First-principles data

## N2/Ru(0001) precovered with p-cymene at a density of 0.6 nm⁻², 1.59 nm² cell, cymene: p-cymene
rev-vdW-DF2 results
remark: this method missed its lab check on clean surfaces; the clean surface's cell may differ in width
change in adsorption energy from the clean surface (positive if weaker): -0.01 eV